DFT results

## In₄B₄P₂Sb₃As₃ (Fmm2)
MS-PBEl results
remark: doubtful: it includes the strain energy of another functional's geometry
energy of mixing from In2B2PSb3 and In2B2PAs3 in the P-4m2 structure: -1.053 meV/atom